DFT results

Within transition-state theory on HSE06-D3(BJ)//r²SCAN+rVV10, the reaction Ru(tmm)(CO)3 → Ru(tmm)(CO)2* + CO (Ru(tmm)(CO)3 = tricarbonyl(trimethylenemethane)ruthenium) at a full inhibitor layer of (dimethylamino)trimethylsilane (bound by SiMe3(NMe2) + H* → SiC3H9* + C2H7N; 3.1 per nm²) on m-HfO2(-111) with surface hydroxyls present as bridging OH (2.3 nm⁻²) and terminal OH (2.3 nm⁻²) (1.31 nm² supercell, gas pressure 10 Pa) (remark: not checked against measurements; from a constrained structure, not a true saddle; with estimated vibrations) is found to have a Arrhenius activation energy of the reaction from the adsorbed state (250 °C) of 4.80 eV, a log10 of the rate constant of the reaction from the adsorbed state in s⁻¹ (250 °C) of -33.4 and a log10 of the reaction probability per collision (250 °C) of -47.6.